compound, symmetry, functional, volume [Å³/atom]
LaIrIn5, "P4/mmm, #123", SevenNet-l3i5 (machine-learned potential), 24.7